1. pristine monoclinic HfO2(001), surface Hf atom (bonded to 5 O and H, and to C of the adsorbate; 0.8 Å below the adsorbate-free surface's top heavy atom) beside intact adsorbed ZnEt2, adsorbed at an areal density of 0.95/nm²: r2SCAN+rVV10 (remark: the surface is metastable, as it has a lower form) smallest bond length d(Hf–O) 1.95 Å, d_max(Hf–O) 2.25 Å, bonded Hf–H distance 2.26 Å, Hf–C(ads) bond length 2.90 Å